Calculated properties

compound; symmetry; system; method; remark; result
NbMg2Sb3; No. 63; -; TASK; doubtful; refractive index at 589 nm 2.933
Cu3AgCa2P4; No. 115; Sb_P (site 3 of 3), 25% Sb doping; DFT (PBEsol); doubtful; refractive index at 589 nm 3.158
Hf2As; No. 129; -; DFT (PBEsol); -; "refractive index at 589 nm 3.444; refractive index at 193 nm 1.779; extinction coefficient at 193 nm 2.481"
NbTa2; No. 164; -; DFT (PBEsol); doubtful: two programs disagree under PBEsol; refractive index at 589 nm 2.325
zinc oxide; -; Zr_Zn, 1 in every 18 substituted; r2SCAN meta-GGA; -; "refractive index at 589 nm 1.231; extinction coefficient at 589 nm 0.110; refractive index at 193 nm 2.056; extinction coefficient at 193 nm 0.656"
Sn2CaP2; No. 166; -; r²SCAN+rVV10; doubtful; refractive index at 589 nm 4.285